First-principles data

[SCAN] manganese monosulfide in P6_3/mmc, no. 194, -2.4% uniaxial strain parallel to [11-20]: largest spin moment on one atom = 4.198 μB [expt.: unstrained MnS (α, Fm-3m): ordered moment = 5 μB (for Mn, low temperature, neutron diffraction)]
[DFT (PBE)] Ga5NiHf4 in P4/m, no. 83: largest spin moment on one atom = 0.000 μB
[optB88-vdW] Li2MnFeO4 in P2, -0.75% uniaxial strain along [010]: largest spin moment on one atom = 3.518 μB
[DFT (r2SCAN)] pyroxene-type iron metagermanate: largest spin moment on one atom = 3.660 μB
[hybrid DFT (HSE06)] BaMnAsCl in Cm, +2.4% biaxial strain in the (001) plane: largest spin moment on one atom = 4.440 μB
[PBE+U] Ni2TeSe2O8 in C2/c, no. 15: largest spin moment on one atom = 1.800 μB
[LDA+U] MnSnCl6 in R3, +3% biaxial strain in the (0001) plane: largest spin moment on one atom = 4.565 μB
[DFT (r2SCAN)] RuNiLiO4 in P2_1, no. 4: largest spin moment on one atom = 1.850 μB
[PBE+U] FeCo2MoO6 in R3: largest spin moment on one atom = 4.250 μB
[PBE+U] Ag2Ti7Mn2O19 in C2/m: largest spin moment on one atom = 3.330 μB
[DFT (PBEsol)] spinel cobalt chromite: largest spin moment on one atom = 2.702 μB
[DFT (PBE)] MnCd2O4 in Fmmm, no. 69, keeping the Pb2MnO4 lattice: largest spin moment on one atom = 2.730 μB